First-principles data

Crystal & Method & Remark & ΔE$_{rxn}$ (species adsorbed separately) [eV] \\
\hline
elementary step N$_{2}$H$_{4}$* + O* → NH$_{2}$NH* + OH* on Ru(0001) & r2SCAN+rVV10//rev-vdW-DF2 & not checked against measurements & 0.00 \\